## ferroelectric lithium metaniobate (11-20) surface (R3c), d<sub>slab</sub> = 10.3 Å
vdW-DF-cx results
remark: doubtful: it includes the strain energy of another functional's geometry
surface energy: 1.3 J/m2

## delta-WN (P-6m2), (11-20) surface, 7.2 Å film
PBE results
surface energy: 1.8 J/m2

## SnGeS2 (Cm), (010) surface, 5.9 Å film
LDA results
surface energy: 0.5 J/m2

## MnP-type nickel monosilicide (100) surface, d<sub>slab</sub> = 10.4 Å
LDA (VWN) results
remark: doubtful: it includes the strain energy of another functional's geometry
surface energy: 2.6 J/m2

## cubic boron monoarsenide (110) surface, d<sub>slab</sub> = 5.1 Å
PBE results
surface energy: 1.5 J/m2

## TiMo2Si6 (C222), (001) surface, 12.9 Å film
PBE results
remark: doubtful: it includes the strain energy of another functional's geometry
surface energy: 2.1 J/m2

## monoclinic zinc tungsten oxide (001) surface, d<sub>slab</sub> = 7.4 Å
PBEsol results
surface energy: 1.2 J/m2

## zinc monoselenide (110) surface, d<sub>slab</sub> = 11.8 Å
Stillinger-Weber (force field) results
surface energy: 1.0 J/m2
experiment: surface energy = 0.6 J/m² ((110) face, fracture energy, fracture experiments)

## lithium gallium disulfide (110) surface (I-42d), d<sub>slab</sub> = 10.0 Å
MS2 results
remark: doubtful: it includes the strain energy of another functional's geometry
surface energy: 0.6 J/m2

## AgCuAl<sub>3</sub> (11-20) surface (P3m1), d<sub>slab</sub> = 8.4 Å
PET-MAD-S 1.6 (machine-learned potential) results
surface energy: 1.0 J/m2

## wurtzite gallium monoarsenide (10-10) surface (P6<sub>3</sub>mc), d<sub>slab</sub> = 13.9 Å
LDA results
remark: doubtful: it includes the strain energy of another functional's geometry
surface energy: 0.7 J/m2
experiment: GaAs (F-43m): surface energy = 0.76 J/m² ((110) face, fracture surface energy)

## RhCo (P-6m2), (11-20) surface, 3.9 Å film
PBEsol results
surface energy: 2.7 J/m2